First-principles data

According to r2SCAN + spin-orbit coupling, K₂AuAlCl₆ (C2) has a spin splitting ΔE_VB of 0.00 meV and a spin-orbit-induced spin splitting in the conduction band of 0.00 meV.
According to r2SCAN shifted to the HSE06 gap, Ag₂BAsS₄ (Pmn2₁) has a refractive index at 589 nm for light polarized along a of 4.55, a refractive index for 589 nm light polarised parallel to the b-axis of 2.85 and a c-axis refractive index at 589 nm of 3.27.
At the r2SCAN level, ZrIr3Si2 (C2/m) shows a ratio of absorption cross-section to particle volume for a small sphere suspended in water at wavelengths of 400 to 700 nm of 11 μm²/μm³ and a ratio of absorption cross-section to particle volume for a small sphere suspended in water at wavelengths of 700 to 1350 nm of 4.6 μm²/μm³.
According to r2SCAN shifted to the HSE06 gap + spin-orbit coupling, AcTeF (P6₃/mmc) has a static refractive index n(0) of 2.45, a high-frequency dielectric constant of 6.02, an index of refraction at 589 nm of 2.66, a double refraction at long wavelengths of 0.158, a birefringence at 589 nm of 0.215 and a threshold energy for direct absorption of 1 per micrometer of 2.00 eV.